Ag2OsBr6 [R-3]; r2SCAN+rVV10; average partial charge on silver by Bader partitioning: 0.53 e; average partial charge on osmium by Bader partitioning: 1.10 e; average partial charge on bromine by Bader partitioning: -0.36 e
Nb1 Ti1 [P4/nmm]; r²SCAN; average partial charge on titanium by Bader partitioning: 0.56 e; average partial charge on niobium by Bader partitioning: -0.56 e
CsCl-type thallium monoiodide [Pm-3m]; r2SCAN+rVV10; average partial charge on thallium by Bader partitioning: 0.61 e; average partial charge on iodine by Bader partitioning: -0.61 e
Hf2 Sc1 Zn6 [P6/mmm]; r²SCAN; average partial charge on scandium by Bader partitioning: 1.51 e; average partial charge on hafnium by Bader partitioning: 1.35 e; average partial charge on zinc by Bader partitioning: -0.70 e
LaCuZn3 [P63/mmc]; r²SCAN; average partial charge on lanthanum by Bader partitioning: 1.31 e; average partial charge on copper by Bader partitioning: -0.32 e; average partial charge on zinc by Bader partitioning: -0.33 e
C1 Co2 In1 Ru1 [P4/mmm]; r²SCAN; average partial charge on cobalt by Bader partitioning: 0.30 e; average partial charge on ruthenium by Bader partitioning: -0.06 e; average partial charge on indium by Bader partitioning: 0.59 e; average partial charge on carbon by Bader partitioning: -1.14 e
Bi1 In6 La1 [Cmmm]; r²SCAN; average partial charge on lanthanum by Bader partitioning: 1.29 e; average partial charge on indium by Bader partitioning: -0.13 e; average partial charge on bismuth by Bader partitioning: -0.48 e
Ag2 Ca3 Pd2 [Cmmm]; r²SCAN; average partial charge on calcium by Bader partitioning: 1.35 e; average partial charge on palladium by Bader partitioning: -1.02 e; average partial charge on silver by Bader partitioning: -1.01 e
Cu2 Fe1 Pt8 [C2/m]; r²SCAN; average partial charge on iron by Bader partitioning: 1.04 e; average partial charge on platinum by Bader partitioning: -0.24 e; average partial charge on copper by Bader partitioning: 0.42 e
Au5 Ge1 In1 [P4/mmm]; r²SCAN; average partial charge on gold by Bader partitioning: -0.30 e; average partial charge on indium by Bader partitioning: 0.93 e; average partial charge on germanium by Bader partitioning: 0.58 e
Al2 Ba1 Ni3 [P6/mmm]; r²SCAN; average partial charge on barium by Bader partitioning: 1.09 e; average partial charge on nickel by Bader partitioning: -1.26 e; average partial charge on aluminum by Bader partitioning: 1.35 e
stannic selenite [R3]; r2SCAN+rVV10; average partial charge on tin by Bader partitioning: 2.68 e; average partial charge on selenium by Bader partitioning: 2.12 e; average partial charge on oxygen by Bader partitioning: -1.15 e
barium zinc fluoride [Cmc2_1]; r²SCAN; average partial charge on barium by Bader partitioning: 1.74 e; average partial charge on zinc by Bader partitioning: 1.50 e; average partial charge on fluorine by Bader partitioning: -0.81 e
Ca2 Ga2 Rh5 Sb1 [P4/mbm]; r²SCAN; average partial charge on calcium by Bader partitioning: 1.36 e; average partial charge on rhodium by Bader partitioning: -0.71 e; average partial charge on gallium by Bader partitioning: 0.28 e; average partial charge on antimony by Bader partitioning: 0.29 e
Mg1 S4 Zn3 [I-42m]; r²SCAN; average partial charge on magnesium by Bader partitioning: 1.67 e; average partial charge on zinc by Bader partitioning: 0.96 e; average partial charge on sulfur by Bader partitioning: -1.14 e
BeBr2 [Ibam]; r2SCAN+rVV10; average partial charge on beryllium by Bader partitioning: 1.69 e; average partial charge on bromine by Bader partitioning: -0.84 e